Within r²SCAN+rVV10, Sn(NMe2)4 adsorbed on TiN(111), with a full layer of NH in the places of the next N (coverage 1.08 × 10¹⁴ cm⁻², molecular state) (remark: an idealized termination) is found to have a net charge of the adsorbed species by Bader partitioning of 0.01 e and an adsorbate-induced work function change of -0.19 eV.
Within rev-vdW-DF2, CH2C adsorbed on Si-terminated tetragonal WSi2(112) (remark: the surface itself rearranges) is found to have a net charge of the adsorbed species by Bader analysis of -1.63 e, an adsorption-induced work function change at a coverage of one adsorbate per 1.24 nm² of -0.25 eV and a highest-frequency harmonic mode of the adsorbate of 3062 cm⁻¹.
Within rev-vdW-DF2, SiCl on Rh(111) is found to have a net charge of the adsorbed species by Bader analysis of 0.78 e, an adsorption-induced work function change at a coverage of one adsorbate per 1.01 nm² of 0.01 eV and a highest-frequency harmonic mode of the adsorbate of 601 cm⁻¹.
Within rev-vdW-DF2, adsorbed Co(CO) on the Si-terminated (111) surface of CoSi2 at a preadsorbed Si coverage of 16.1 atoms nm⁻² (surface cell area 1.12 nm²) is found to have a net charge of the adsorbed species by Bader analysis of -0.46 e, a change in work function due to adsorption of 0.24 eV and a highest-frequency harmonic mode of the adsorbate of 1992 cm⁻¹.
Within rev-vdW-DF2, CH3CH2I* on CH3-precovered Ru(0001), 5.9 CH3 nm⁻² (surface cell area 1.02 nm²) is found to have a net charge of the adsorbed species by Bader analysis of 0.03 e, a change in work function due to adsorption of -0.19 eV and a highest-frequency harmonic mode of the adsorbate of 3058 cm⁻¹.
PhSH adsorbed on Si0.5Ge0.5(100)-(2×1), with one H on each dimer atom (coverage 0.82 × 10¹⁴ cm⁻², molecular state) was studied in r²SCAN+rVV10 (remark: one random arrangement of the alloy), where its net charge of the adsorbed species by Bader partitioning equals 0.00 e and its adsorption-induced change in vacuum level, ΔE_vac equals -0.13 eV.
Within rev-vdW-DF2, Ta(HCl)(NH)Cl adsorbed on N-terminated ε-TaN(10-11) (remark: some starts fell apart, so it may be short-lived) is found to have a net charge of the adsorbed species by Bader analysis of -0.30 e, an adsorption-induced work function change at a coverage of one adsorbate per 1.12 nm² of -0.29 eV and a highest-frequency harmonic mode of the adsorbate of 3341 cm⁻¹.
Within rev-vdW-DF2, SiH3SiH2 adsorbed on the (111) face of iridium with an existing adlayer of 3.1 acac/nm² (1.61 nm² cell, acac: acetylacetonate) (remark: the layer rearranges into a higher form than its reference, and a lower one may exist; the layer has a lower arrangement that the search missed; the search may have missed a lower arrangement of the layer) is found to have a net charge of the adsorbed species by Bader analysis of 0.61 e, a change in work function due to adsorption of 0.13 eV and a highest-frequency harmonic mode of the adsorbate of 2214 cm⁻¹.
CH3CH2CH2CH adsorbed on Si-terminated ZrSi2(021) (axes c < a < b) was studied in rev-vdW-DF2, where its net charge of the adsorbed species by Bader analysis equals -1.05 e, its adsorption-induced work function change at a coverage of one adsorbate per 0.92 nm² equals -0.33 eV and its highest-frequency harmonic mode of the adsorbate equals 3002 cm⁻¹.
ZnCl2 on bare wurtzite-structured ZnO(10-10) (coverage 0.75 × 10¹⁴ cm⁻², molecular state) was studied in r²SCAN+rVV10, where its net charge of the adsorbed species by Bader partitioning equals 0.01 e and its adsorption-induced change in vacuum level, ΔE_vac equals 0.09 eV.
CHCHCHC on (131)-oriented C54 TiSi2 with a mixed Si/Ti terminating layer (crystal axes chosen so that a < b < c) was studied in rev-vdW-DF2, where its net charge of the adsorbed species by Bader analysis equals -2.83 e, its adsorption-induced work function change at a coverage of one adsorbate per 1.11 nm² equals -0.24 eV and its highest-frequency harmonic mode of the adsorbate equals 3080 cm⁻¹.
Within r²SCAN+rVV10, MoCl5 adsorbed on amorphous SiO2 (F: 4.1 nm⁻²) (coverage 0.69 × 10¹⁴ cm⁻², molecular state) (remark: one small patch, and a learned potential made the glass; the surface is metastable, as it has a lower form) is found to have a net charge of the adsorbed species by Bader partitioning of 0.04 e, an adsorption-induced change in vacuum level, ΔE_vac of -0.29 eV and an adsorbate magnetic moment, Hirshfeld spin analysis, magnitude of 0.98 μ_B.
BiCl3 adsorbate on a hydroxylated α-Al2O3(0001) surface with a bridging OH coverage of 15.3 per nm² (coverage 0.73 × 10¹⁴ cm⁻², molecular state) was studied in r²SCAN+rVV10, where its net charge of the adsorbed species by Bader partitioning equals -0.15 e and its adsorption-induced change in vacuum level, ΔE_vac equals 1.90 eV.
AlMe3 adsorbed on hydroxylated bixbyite Y2O3(111), with 3.1 bridging OH per nm² (coverage 0.52 × 10¹⁴ cm⁻², molecular state) was studied in r²SCAN+rVV10, where its net charge of the adsorbed species by Bader partitioning equals -0.01 e and its adsorption-induced change in vacuum level, ΔE_vac equals 0.47 eV.
CH3NH on Mo(111) was studied in rev-vdW-DF2, where its net charge of the adsorbed species by Bader analysis equals -0.53 e, its adsorption-induced work function change at a coverage of one adsorbate per 1.2 nm² equals -0.33 eV and its highest-frequency harmonic mode of the adsorbate equals 3309 cm⁻¹.
MgCp2 adsorbed on β-Si3N4(0001) with 6.0 F and 6.0 NH per nm² (coverage 0.67 × 10¹⁴ cm⁻², molecular state) was studied in r²SCAN+rVV10, where its net charge of the adsorbed species by Bader partitioning equals 0.04 e and its adsorption-induced change in vacuum level, ΔE_vac equals -0.17 eV.
Within rev-vdW-DF2, CH3CHCHC adsorbed on Si-terminated HfSi(210) (axes b < c < a) is found to have a net charge of the adsorbed species by Bader analysis of -1.56 e, an adsorption-induced work function change at a coverage of one adsorbate per 1.07 nm² of -0.15 eV and a highest-frequency harmonic mode of the adsorbate of 3010 cm⁻¹.
Within r²SCAN+rVV10, acetic acid adsorbed on bare monoclinic WO3(001) (coverage 0.92 × 10¹⁴ cm⁻², molecular state) is found to have a net charge of the adsorbed species by Bader partitioning of 0.08 e and an adsorption-induced change in vacuum level, ΔE_vac of -0.74 eV.
BO on W(110) was studied in rev-vdW-DF2, where its net charge of the adsorbed species by Bader analysis equals -0.96 e, its adsorption-induced work function change at a coverage of one adsorbate per 1.14 nm² equals 0.09 eV and its highest-frequency harmonic mode of the adsorbate equals 1263 cm⁻¹.
Rh(CH3C(CH2)CH3)(PF3)2 adsorbed on the Al/Rh-terminated RhAl(110) surface was studied in rev-vdW-DF2 (remark: a bond is so stretched that an adsorbate may be little more than its pieces; some starts fell apart, so it may be short-lived), where its net charge of the adsorbed species by Bader analysis equals -0.83 e, its adsorption-induced work function change at a coverage of one adsorbate per 1.77 nm² equals -0.23 eV and its highest-frequency harmonic mode of the adsorbate equals 3116 cm⁻¹.
Within r²SCAN+rVV10, RuO4 adsorbed on amorphous InGaZnO4 with 6.9 OH per nm² (coverage 0.86 per nm², intact) (remark: one small patch, and a learned potential made the glass; the surface is metastable, as it has a lower form) is found to have a net charge of the adsorbed species by Bader partitioning of -0.14 e and an adsorption-induced change in vacuum level, ΔE_vac of 0.01 eV.
Within r²SCAN+rVV10, WF6 on fluorinated m-HfO2(001) (7.6 bridging F/nm²) (coverage 0.95 × 10¹⁴ cm⁻², molecular state) (remark: one of several forms of this termination; the surface is metastable, as it has a lower form) is found to have a net charge of the adsorbed species by Bader partitioning of -0.29 e and an adsorption-induced change in vacuum level, ΔE_vac of 0.26 eV.
AlCl3 adsorbed on GaN(0001), with H on three in four of the top Ga atoms (coverage 0.95 × 10¹⁴ cm⁻², molecular state) was studied in r²SCAN+rVV10 (remark: partly dissociated, with a bond stretched by over 18%; the slab has an unscreened polarization field; a bond of the surface opens), where its net charge of the adsorbed species by Bader partitioning equals 0.21 e and its adsorption-induced change in vacuum level, ΔE_vac equals 0.16 eV.
Within rev-vdW-DF2, CH2CCHCC adsorbed on Sc/Si-terminated ScSi(010) (axes c < a < b) is found to have a net charge of the adsorbed species by Bader analysis of -2.50 e, an adsorption-induced work function change at a coverage of one adsorbate per 1.16 nm² of 0.54 eV and a highest-frequency harmonic mode of the adsorbate of 3013 cm⁻¹.
NH2 adsorbed on bare rutile SnO2(110) (coverage 0.78 per nm², intact) was studied in r²SCAN+rVV10, where its net charge of the adsorbed species by Bader partitioning equals 0.10 e, its adsorption-induced change in vacuum level, ΔE_vac equals -0.65 eV and its adsorbate magnetic moment, Hirshfeld spin analysis, magnitude equals 0.91 μ_B.
cyclo[CH(SiI2)CHCHCHCH] adsorbed on Ni-terminated δ-Ni2Si(100) (axes b < a < c) was studied in rev-vdW-DF2, where its net charge of the adsorbed species by Bader analysis equals -0.25 e, its adsorption-induced work function change at a coverage of one adsorbate per 1.05 nm² equals -0.34 eV and its highest-frequency harmonic mode of the adsorbate equals 3064 cm⁻¹.
Within r²SCAN+rVV10, SiH4 adsorbed on bare rutile TiO2(110) (coverage 0.87 per nm², intact) (remark: at best metastable, as a reacted form is lower in r2SCAN+rVV10) is found to have a net charge of the adsorbed species by Bader partitioning of 0.06 e and an adsorption-induced change in vacuum level, ΔE_vac of -0.39 eV.
Within r²SCAN+rVV10, acetic acid adsorbed on Si(100)-(2×1), with one OH and one H on each dimer, and every OH on the same side of the row (coverage 0.85 × 10¹⁴ cm⁻², molecular state) (remark: at best metastable, as a reacted form is lower in r2SCAN+rVV10) is found to have a net charge of the adsorbed species by Bader partitioning of -0.03 e and an adsorption-induced change in vacuum level, ΔE_vac of -0.10 eV.
CCO on Pt(111) was studied in rev-vdW-DF2, where its net charge of the adsorbed species by Bader analysis equals -0.15 e, its adsorption-induced work function change at a coverage of one adsorbate per 1.29 nm² equals -0.17 eV and its highest-frequency harmonic mode of the adsorbate equals 2081 cm⁻¹.
atomic Mo adsorbed on Mo/Si-terminated tetragonal MoSi2(110) was studied in rev-vdW-DF2, where its net charge of the adsorbed species by Bader analysis equals -0.10 e, its adsorption-induced work function change at a coverage of one adsorbate per 1.25 nm² equals -0.31 eV and its highest-frequency harmonic mode of the adsorbate equals 237 cm⁻¹.
Within r²SCAN+rVV10, AlCl3/m-ZrO2(001) (clean surface) (coverage 0.93 × 10¹⁴ cm⁻², molecular state) (remark: the surface is metastable, as it has a lower form; at best metastable, as a reacted form is lower in r2SCAN+rVV10) is found to have a net charge of the adsorbed species by Bader partitioning of 0.20 e and an adsorption-induced change in vacuum level, ΔE_vac of 0.93 eV.
Within rev-vdW-DF2, RuH2(PF3)3 on Al-terminated RuAl(100) is found to have a net charge of the adsorbed species by Bader analysis of -1.60 e, an adsorption-induced work function change at a coverage of one adsorbate per 1.61 nm² of 0.85 eV and a highest-frequency harmonic mode of the adsorbate of 1471 cm⁻¹.